Calculated properties

1. BaSe₂O₅ (space group P2₁/c, No. 14), holes: r²SCAN + SOC (remark: The holes are so heavy that they may hop rather than move in bands, which the calculation assumes) Seebeck coefficient at 300 K and a carrier concentration of 1e+18 cm⁻³ 728 uV/K, Seebeck coefficient at 300 K and a carrier concentration of 1e+19 cm⁻³ 530 uV/K, Seebeck coefficient at 300 K and a carrier concentration of 1e+20 cm⁻³ 332 uV/K, Seebeck coefficient at 300 K and a carrier concentration of 1e+21 cm⁻³ 140 uV/K
2. Ba₂HfSe₄ (space group I4/mmm, No. 139), holes: r²SCAN + SOC (remark: The undoped crystal's own electrons and holes change the coefficient by 10 μV/K or more up to 10¹⁸ per cm³ at 600 K and up to 10¹⁹ at 900 K, and the second set's often at heavier doping and lower temperature too. Those values, of which some even have their sign reversed, hang on the gap, and on giving electrons and holes the same relaxation time. r2SCAN usually makes a gap too narrow. HSE06 gives these bands a gap of 1.12 eV) Seebeck coefficient at 300 K and a carrier concentration of 1e+18 cm⁻³ 593 uV/K, Seebeck coefficient at 300 K and a carrier concentration of 1e+19 cm⁻³ 396 uV/K, Seebeck coefficient at 300 K and a carrier concentration of 1e+20 cm⁻³ 212 uV/K, Seebeck coefficient at 300 K and a carrier concentration of 1e+21 cm⁻³ 81 uV/K
3. Ba₃BN₃ (space group P4/mmm, No. 123), conduction electrons: HSE06 + SOC Seebeck coefficient at 300 K and a carrier concentration of 1e+18 cm⁻³ -411 uV/K, Seebeck coefficient at 300 K and a carrier concentration of 1e+19 cm⁻³ -220 uV/K, Seebeck coefficient at 300 K and a carrier concentration of 1e+20 cm⁻³ -73 uV/K, Seebeck coefficient at 300 K and a carrier concentration of 1e+21 cm⁻³ -41 uV/K
4. ordered Hf₀.₅Zr₀.₅O₂ (space group Cmmm, No. 65), holes: r²SCAN + SOC Seebeck coefficient at 300 K and a carrier concentration of 1e+18 cm⁻³ 582 uV/K, Seebeck coefficient at 300 K and a carrier concentration of 1e+19 cm⁻³ 384 uV/K, Seebeck coefficient at 300 K and a carrier concentration of 1e+20 cm⁻³ 195 uV/K, Seebeck coefficient at 300 K and a carrier concentration of 1e+21 cm⁻³ 58 uV/K
5. AgGaTeS (space group Cc, No. 9), conduction electrons: HSE06 + SOC Seebeck coefficient at 300 K and a carrier concentration of 1e+18 cm⁻³ -252 uV/K, Seebeck coefficient at 300 K and a carrier concentration of 1e+19 cm⁻³ -92 uV/K, Seebeck coefficient at 300 K and a carrier concentration of 1e+20 cm⁻³ -25 uV/K
6. Ba₂LaZn₂TaO₈ (space group P4/mmm, No. 123), conduction electrons: r²SCAN + SOC (remark: The undoped crystal's own electrons and holes change the coefficient by 10 μV/K or more up to 10¹⁸ per cm³ at 300 K, up to 10¹⁹ at 600 K and up to 10²⁰ at 900 K, and the second set's often at heavier doping and lower temperature too. Those values hang on the gap, and on giving electrons and holes the same relaxation time. r2SCAN usually makes a gap too narrow. HSE06 gives these bands a gap of 1.27 eV) Seebeck coefficient at 300 K and a carrier concentration of 1e+18 cm⁻³ -411 uV/K, Seebeck coefficient at 300 K and a carrier concentration of 1e+19 cm⁻³ -261 uV/K, Seebeck coefficient at 300 K and a carrier concentration of 1e+20 cm⁻³ -76 uV/K
7. PbFCl-type PrOCl (space group P4/nmm, No. 129), conduction electrons: hybrid DFT (HSE06) Seebeck coefficient at 300 K and a carrier concentration of 1e+18 cm⁻³ -407 uV/K, Seebeck coefficient at 300 K and a carrier concentration of 1e+19 cm⁻³ -216 uV/K, Seebeck coefficient at 300 K and a carrier concentration of 1e+20 cm⁻³ -70 uV/K
8. ScSb₃S₆ (space group P2₁/m, No. 11), holes: HSE06 + SOC Seebeck coefficient at 300 K and a carrier concentration of 1e+18 cm⁻³ 528 uV/K, Seebeck coefficient at 300 K and a carrier concentration of 1e+19 cm⁻³ 330 uV/K, Seebeck coefficient at 300 K and a carrier concentration of 1e+20 cm⁻³ 146 uV/K, Seebeck coefficient at 300 K and a carrier concentration of 1e+21 cm⁻³ 10 uV/K
9. KNaSO₄ (space group P3̄m1, No. 164), conduction electrons: HSE06 + SOC Seebeck coefficient at 300 K and a carrier concentration of 1e+18 cm⁻³ -413 uV/K, Seebeck coefficient at 300 K and a carrier concentration of 1e+19 cm⁻³ -222 uV/K, Seebeck coefficient at 300 K and a carrier concentration of 1e+20 cm⁻³ -73 uV/K
10. Bi₂(SO₄)₃ (space group R3̄, No. 148), holes: HSE06 + SOC (remark: The holes are so heavy that they may hop rather than move in bands, which the calculation assumes) Seebeck coefficient at 300 K and a carrier concentration of 1e+18 cm⁻³ 789 uV/K, Seebeck coefficient at 300 K and a carrier concentration of 1e+19 cm⁻³ 590 uV/K, Seebeck coefficient at 300 K and a carrier concentration of 1e+20 cm⁻³ 392 uV/K, Seebeck coefficient at 300 K and a carrier concentration of 1e+21 cm⁻³ 187 uV/K
11. Na₃InCl₆ (space group P3̄1c, No. 163), conduction electrons: HSE06 + SOC Seebeck coefficient at 300 K and a carrier concentration of 1e+18 cm⁻³ -448 uV/K, Seebeck coefficient at 300 K and a carrier concentration of 1e+19 cm⁻³ -256 uV/K, Seebeck coefficient at 300 K and a carrier concentration of 1e+20 cm⁻³ -99 uV/K, Seebeck coefficient at 300 K and a carrier concentration of 1e+21 cm⁻³ -15 uV/K
12. CaB₂C₂ (space group I4/mcm, No. 140), conduction electrons: r²SCAN + SOC (remark: The undoped crystal's own electrons and holes change the coefficient by 10 μV/K or more up to 10¹⁸ per cm³ at 600 K and up to 10¹⁹ at 900 K, and the second set's often at heavier doping and lower temperature too. Those values hang on the gap, and on giving electrons and holes the same relaxation time. r2SCAN usually makes a gap too narrow. HSE06 gives these bands a gap of 0.98 eV) Seebeck coefficient at 300 K and a carrier concentration of 1e+18 cm⁻³ -507 uV/K, Seebeck coefficient at 300 K and a carrier concentration of 1e+19 cm⁻³ -311 uV/K, Seebeck coefficient at 300 K and a carrier concentration of 1e+20 cm⁻³ -133 uV/K, Seebeck coefficient at 300 K and a carrier concentration of 1e+21 cm⁻³ -38 uV/K